When (La, Al) co-substituted perovskite SrTiO3 (1 La on Sr sites and 1 Al on Ti sites per 4 formula units) ((111) epilayer, +2% biaxial strain, most stable atomic arrangement identified, sp. gr. P1) is calculated with LDA (remark: not checked against measurements; for one orientation of the dopants), the E(strained) − E(stress-free) is 50.9 meV per formula unit and the mean of the two in-plane principal stresses (tension taken as positive) is 7.2 GPa. We ran B2GP-PLYP-D3(BJ)//ωB97X-D3(BJ) on the gas-phase dissociation ZrCpMe → ZrMe + Cp (remark: not checked against measurements; a ground state's spin is unsure; spin-contaminated) and found that its 0 K bond dissociation energy is 4.75 eV. When zirconium at the aluminum position (Zr_Al) in aluminium nitride (charge-neutral, 1 unpaired spin) is calculated with r²SCAN + T-matrix (remark: not checked against measurements; leaves out scattering by the defect's spin or reorientation; the change in the bonds probably reaches beyond the atoms calculated; the force constants are rough), the ν_res for phonon scattering is 1.8 THz. When the gas-phase dissociative ionization e⁻ + AlMe2(OCH2CF3) → AlMe2 + OCH2CF3⁺ (rearranged) + 2 e⁻ is calculated with B2GP-PLYP-D3(BJ)//ωB97X-D3(BJ) (remark: not checked against measurements), the reaction threshold energy from thermochemistry at 0 K is 13.01 eV. We ran ωB97X-D3(BJ) on IrH(CO)3 + NH3 → IrH2(NH2)(CO)3 (gas phase, oxidative addition) and found that its entropy of activation at 298 K with respect to the free reactants (singlet channel, 1 bar standard state) is -144.5 J/(mol K) and its zero-point energy correction to the activation enthalpy from separated reactants (singlet pathway) is -2.4 kJ mol⁻¹. We ran RPBE//r²SCAN+rVV10 on the etch reaction NiCl2(s) + CH3OH(g) → NiCl(OCH3)(g) + HCl(g) of solid NiCl2 [R-3m] (remark: only r2SCAN+rVV10 has a lab check's verdict) and found that its overall reaction energy per atom removed is 1.40 eV. When (Al, Ta) co-doped monoclinic HfO2 (P21/c) with 3.12% Al and 3.12% Ta on the cation sites (0 GPa, Hf30AlTaO64 quasirandom supercell, single configuration) is calculated with PBEsol (remark: not checked against measurements), the shortest pseudocubic lattice parameter is 5.083 Å, the middle pseudocubic lattice parameter is 5.151 Å and the longest pseudocubic lattice constant is 5.269 Å. We ran ωB97M-V/SMD//B3LYP-D4 on In-Sb bond breaking by H2O in the water-solvated In(OH)2(H2O)-SbH2 cluster model of InSb (extra explicit H2O: 3, medium: pure water, reaction: hydrolysis) (remark: this method missed its lab check; the metal has fewer neighbors than in many solids, so may react far more easily than its film; the metal may hold too few waters; ωB97M-V's barriers on metals are below measured ones) and found that its activation free energy at 25 °C (largest rise from the reactants or any earlier minimum) is 129.9 kJ mol⁻¹ and its log10(k_Eyring/s⁻¹) per bond at 25 °C in pure water is -10.0. We ran r2SCAN on an O atom (bonded to 1 In, 1 Ga and 2 Zn at 2.00 to 2.36 Å) in a-InGaZnO4 (cooling rate 3 K/ps) (defect-free, melt-quenched sample 3) (remark: such values missed their lab check; a learned potential made the glass) and found that its ¹⁷O quadrupolar coupling constant C_Q is 2.36 MHz and its electric field gradient asymmetry parameter is 0.46. When an Ga atom dissolved interstitially in amorphous In2O3 (q = +3 e, averaged over the simulation cells) is calculated with HSE06 on r²SCAN geometries (remark: not checked against measurements; a learned potential made the glass), the overall barrier to travel 10 Å from the most stable position is 2.42 eV. When the initial uptake of (2,4-dimethylpentadienyl)(ethylcyclopentadienyl)ruthenium after the inhibitor aniline (100 Pa; a layer with a one-molecule gap in each cell wherever it stays) on clean Ru(0001) vs. SiOCH modelled as methylated a-SiO2 with 2.8 Si-CH3/nm² and 1.4 OH/nm² (precursor partial pressure 10 Pa) is calculated with transition-state theory on rev-vdW-DF2//r²SCAN+rVV10 (no better than guessing on published processes) (remark: this method missed its lab check on sticking probabilities; first steps on ideal surfaces, not a film's selectivity; one patch of a glass that a learned potential made; the limits are for a further step that takes 1 s or no time; the slab may have a lower form; this approach missed its lab check on selectivity; uptake on Ru(0001) may be too high; uptake on SiOCH is rough), the lower limit of log_10[R_uptake(Ru(0001))/R_uptake(SiOCH)] at 150 °C is 11.8 and the maximum log10 ratio of uptake rates, Ru(0001) over SiOCH, at 150 °C (upper bound) is 13.3. We ran LDA on an anatase TiO2 supercell of 12 formula units with 2 Ti replaced by Er and 1 O vacancy (space group P1, fully optimized lattice, most stable atomic arrangement found) (remark: not checked against measurements; 4f levels left out) and found that its theoretical energy band gap is 2.68 eV. We ran PBEsol on wz-BeO with a cation-site Zn concentration of 16.7% (single-domain, fully relaxed Be40Zn8O48 supercell, one special quasi-random structure) (remark: not checked against measurements) and found that its C11 is 365 GPa, its C12 is 129 GPa, its C13 is 104 GPa, its C33 is 394 GPa and its C44 is 106 GPa. When MoO2Cl2 + Al(CH3)3 → MoO2(CH3)Cl + Al(CH3)2Cl (gas-phase ligand exchange) is calculated with CCSD(T)//ωB97X-D3(BJ) (remark: not checked against measurements), the ΔH_r(T = 298 K) is -52.5 kJ mol⁻¹. We ran DD-PBE0 on r²SCAN geometries on an Ir atom dissolved interstitially in amorphous HfSiO4 (q = 0 e, averaged over the simulation cells) (remark: not checked against measurements; a learned potential made the glass) and found that its overall barrier to travel 10 Å from the most stable position is 2.22 eV. We ran TASK on a Si vacancy near the interface of SiO2 on Si(001) under 1.5% biaxial tension (depth 2.1 Å in Si (interface 1), site coordinated by 4 Si) (remark: one site in one model; shallow levels aren't counted; the defect moves or rebonds away from this site; includes a wider rearrangement of the stack; a lower state of another sort isn't counted) and found that its charge state of lowest formation energy with E_F at the silicon valence band edge is 0.00 e and its equilibrium charge state at E_F = E_C in Si is -1 e. When an In atom (bonded to 5 O; 3.92 Å from the defect) at an O vacancy (charge 0; the missing O was bonded to 1 In and 3 Zn; nearest metals In at 1.9 Å, Zn at 2.0 Å, Zn at 2.5 Å, Zn at 2.6 Å and Zn at 3.3 Å) in amorphous In-Zn-O with In:Zn = 1:2 is calculated with r2SCAN (remark: not checked against measurements; a learned potential made the glass; the structure isn't a minimum in HSE06; includes a lasting rearrangement of the glass; with the core hole its sign may differ), the In 1s binding energy shift without final-state effects, relative to the In average in the defect-free film is 0.43 eV and the initial-state In 1s core-level binding energy shift relative to the same atom in the defect-free structure is 0.05 eV. We ran r²SCAN+rVV10 on 4H-SiC(0001), with one H on each top Si atom, after adsorbing 1.0 HCl per nm² (lateral cell area of 0.98 nm²) (remark: a rebuilt layer, which a real surface needn't reach; on the hexagonally stacked one of this polytype's two terraces; this method missed its lab check on level shifts) and found that its change in vacuum level on surface modification, aligned to the potential in the slab interior is 0.08 eV. We ran transition-state theory on rev-vdW-DF2//r²SCAN+rVV10 on the etch step (*Ge)GeF3 + HF(g) + H2O(g) → *GeH + GeF4(g) + H2O(g) (HF breaking the last Ge-Ge back bond, with H2O as the proton's relay; once the site has reacted with 2 HF) on Si0.5Ge0.5(100)-(2×1) with one H per dimer atom (lateral cell area of 1.22 nm²) (remark: r2SCAN+rVV10 missed its lab check on barriers; one random arrangement of the alloy) and found that its log10 of the first-order rate constant in s⁻¹ for reaction of the adsorbed reactant at 25 °C is -21.2, its log10 of the first-order rate constant in s⁻¹ for reaction of the adsorbed reactant at 250 °C is -7.3 and its log10 of the first-order rate constant in s⁻¹ for reaction of the adsorbed reactant at 600 °C is 0.0. When the reaction COOH* → CO2* + H* on Ru/Si-terminated CsCl-type RuSi(110) is calculated with harmonic transition-state theory on optB88-vdW//rev-vdW-DF2 (remark: the same calculation in rev-vdW-DF2 missed its lab check on barriers), the log10 k_f(200 °C) in s⁻¹ is 3.9, the log10 k_f(300 °C) in s⁻¹ is 5.4, the log10 k_f(400 °C) in s⁻¹ is 6.6 and the log10 of the backward rate constant in site⁻¹ s⁻¹ at 300 °C and unit coverages is 2.2. When the gas-phase dissociation BMe(OH) → B(OH) + CH3 is calculated with ωB97M-V//ωB97X-D3(BJ) (remark: not checked against measurements), the 0 K bond dissociation energy is 2.28 eV. We ran HSE06-D3(BJ)//r²SCAN+rVV10 on the reaction Al* + NbF5(g) → [1 Nb in Al's place, with 2 F adsorbed]* + AlF3(g) at a top Al atom (originally bonded to 3 O) on unmodified α-Al2O3(0001) surface (lateral cell area of 1.37 nm²) (remark: not checked against measurements) and found that its reaction energy ΔE of the surface conversion is -1.95 eV. We ran optB88-vdW//r²SCAN+rVV10 on butanoic acid adsorbed on bare Mo(110) slab (lateral cell area: 1.12 nm²) (remark: not checked against measurements) and found that its adsorption energy for molecular (undissociated) adsorption, negative if favorable is -1.84 eV. We ran scalar-relativistic MP2 on an isolated pair of neutral As and Re atoms (lowest electronic state found, classical scattering by the repulsive part of the potential, by centre-of-mass energy) (remark: not checked against measurements) and found that its σ_MT(E = 100 eV) is 4.74 Å², its σ_MT(E = 300 eV) is 3.03 Å² and its σ_MT(E = 1000 eV) is 1.71 Å². We ran r²SCAN+rVV10 on an unsupported (110) nanosheet comprising 8 cationic layers of orthorhombic Pca21-HfO2 (polar axis ∥ c, double-sided HF adsorption at 3 per 36 Å² per face) (remark: the same calculation in HSE06 missed its lab check; sensitive to the arrangement of H; the k-mesh can miss a band edge) and found that its ionisation energy from the bulk band edge (mean of both faces) is 7.90 eV. We ran rev-vdW-DF2 on the elementary step Ti(CH3)(NH)Cl3* → Ti(CH3)Cl3* + NH* on TiN(100) with mixed N/Ti termination (remark: this method puts whole depositions too far uphill) and found that its reaction energy for separately adsorbed reactants and products is 0.48 eV. When an In atom (bonded to 5 O; to 6 O without the defect; 2.45 Å from the defect) at an O vacancy (charge 0; the missing O was bonded to 2 In and 1 Ga; nearest metals Ga at 1.5 Å, In at 1.8 Å, In at 2.5 Å, Ga at 3.4 Å and Zn at 3.5 Å) in amorphous InGaZnO_x (In/Ga/Zn molar ratio 3/1/2) is calculated with LAK on r²SCAN geometries (remark: such values missed their lab check, which had only other elements; a learned potential made the glass), the C_Q(¹¹⁵In) is -220 MHz. We ran ωB97M-V/SMD//B3LYP-D4 on H2O2-mediated Ga–O bond scission in the Ga2O3 model cluster GaF2(H2O)-OGa(OH)2(H2O) in water without cleavage of the etchant's O–O bond (3 additional explicit waters, etchant concentration 1 mol/L, via initial coordination of the entering group to the metal) (remark: this method missed its lab check; includes the metal's uptake of water; the metal may hold too few waters; forms with a further bridge, which can be much lower, were left out) and found that its relative Gibbs energy of the pre-reactive complex (25 °C, separated reactants as zero) is -14.7 kJ mol⁻¹, its free energy of the Ga–O bond-forming transition state TS1 relative to the isolated reactants at 25 °C is -3.3 kJ mol⁻¹, its free energy at 25 °C of the intermediate with the bond unbroken and a new non-aqua ligand on the metal centre, relative to the isolated reactants is -12.6 kJ mol⁻¹, its ΔG‡(TS2) with respect to the separated reactants for Ga–O bond scission at 25 °C is 34.1 kJ mol⁻¹ and its G(product complex) − G(separated reactants) at 25 °C is 20.0 kJ mol⁻¹. We ran HSE06 on r²SCAN+rVV10 geometries on sphalerite-structure GaN:(Mg,Zr) with 12.5 at.% Mg and 12.5 at.% Zr relative to all cations (0 GPa, Ga36Mg6Zr6N48 quasirandom supercell, single configuration) (remark: not checked against measurements) and found that its energy referenced to the wurtzite polymorph is 24.5 meV per formula unit. We ran RPBE//rev-vdW-DF2 on the reaction Ir(EtCp)(cod)* → Ir(cod)* + (EtCp)* on Ir(211) (cod: 1,5-cyclooctadiene) (remark: this method puts whole depositions too far uphill) and found that its reaction energy for separately adsorbed reactants and products is -2.57 eV. We ran r2SCAN on the hydrogen–carbon complex (H_i–C_O) in β-gallia [C2/m, no. 12] (charge +1, at a 3-fold site of O, C1 symmetry, atom: the defect's H, with 1 O as neighbours) and found that its d(H···O) to the closest acceptor that O–H points towards is 1.45 Å, its D···A distance (O–H···O, nearest acceptor faced by the bond) is 2.49 Å and its angle at H between the donor O and the nearest acceptor (O) that the O-H group faces is 178 °. We ran r²SCAN+rVV10 on the reaction Si-C + HF → Si-F + H-C of one molecule with one Si-C bond in amorphous SiOCN with 11% H (modelled as Si40O40N18C10H14) (mean over 3 typical bonds) (remark: barely checked against measurements; the glass is a bond-switching model; probably about 0.2 eV too low, to judge by coupled cluster on molecules) and found that its transition-state energy relative to the gas-phase molecule and pristine glass is 1.43 eV and its activation barrier ΔE‡ referenced to the molecule's most stable precursor state at the bond is 1.48 eV.